{"compound": "gallium monoxide", "space_group": "Pnnm, #58", "method": "HSE06", "calculated least direct gap [eV]": 2.61, "density [g/cm³]": 4.57, "energy above competing phases [meV/atom]": 24}
{"compound": "corundum-type indium oxide", "method": "HSE06", "calculated least direct gap [eV]": 2.74, "calculated band gap with spin-orbit coupling [eV]": 2.74, "observed": "optical gap = 3.7 eV (corundum (α)); In2O3 (Ia-3): band gap = 2.61 eV"}
{"compound": "Al₇As₄PS₃", "space_group": "Pmc2₁, #26", "method": "HSE06", "calculated least direct gap [eV]": 3.13, "calculated band gap with spin-orbit coupling [eV]": 2.85}
{"compound": "Be₃SeS₂", "space_group": "Pmn2₁, #31", "method": "HSE06", "calculated least direct gap [eV]": 3.11, "calculated band gap with spin-orbit coupling [eV]": 3.06, "density [g/cm³]": 3.10, "energy above competing phases [meV/atom]": 14}
{"compound": "calcium nitride", "space_group": "C2/m, #12", "method": "HSE06", "calculated least direct gap [eV]": 2.31, "observed": "Ca3N2 (α, anti-bixbyite, Ia-3): band gap = 1.55 eV"}
{"compound": "ZrCu₂Se₃", "space_group": "C2/m, #12", "method": "HSE06", "calculated least direct gap [eV]": 1.32}
{"compound": "MnNiF₄", "space_group": "P2₁/c, #14", "method": "r²SCAN+U", "calculated least direct gap [eV]": 3.22}
{"compound": "Ag₂YLu₄Na₃O₁₀", "space_group": "R-3m, #166", "method": "r²SCANh", "calculated least direct gap [eV]": 4.24, "density [g/cm³]": 7.23, "energy above competing phases [meV/atom]": 10}
{"compound": "NbInN₂", "space_group": "P6₃/mmc, #194", "method": "HSEsol", "calculated least direct gap [eV]": 1.70, "calculated band gap with spin-orbit coupling [eV]": 0.65, "density [g/cm³]": 8.80, "energy above competing phases [meV/atom]": 249}
{"compound": "HfPtSr₂O₆", "space_group": "P2₁/c, #14", "system": "no spin", "method": "r2SCAN", "calculated least direct gap [eV]": 2.19}
{"compound": "Ac₄Sr₂O₅S₃", "space_group": "R-3m, #166", "method": "r2SCAN", "calculated least direct gap [eV]": 3.64}
{"compound": "Ta₂SnO₆", "space_group": "Pnma, #62", "method": "HSE06", "calculated least direct gap [eV]": 3.14, "calculated band gap with spin-orbit coupling [eV]": 2.90, "density [g/cm³]": 7.62, "energy above competing phases [meV/atom]": 39}
{"compound": "cesium potassium antimonide", "space_group": "P-3m1, #164", "method": "HSE06+D3", "calculated least direct gap [eV]": 1.17, "calculated band gap with spin-orbit coupling [eV]": 0.96, "density [g/cm³]": 3.22, "energy above competing phases [meV/atom]": 55, "observed": "CsK2Sb (cubic, AlCu2Mn type, Fm-3m): band gap = 1.0 eV (p-type)"}
{"compound": "W₇Sb₈Se₁₄", "space_group": "P3, #143", "method": "HSE06", "calculated least direct gap [eV]": 0.99, "calculated band gap with spin-orbit coupling [eV]": 0.79}
{"compound": "MgBe10C4N2", "space_group": "P-4m2", "method": "HSE06", "calculated least direct gap [eV]": 2.43}
{"compound": "CdTlB₅O₁₀", "space_group": "P2₁/c, #14", "method": "HSE06", "calculated least direct gap [eV]": 2.98}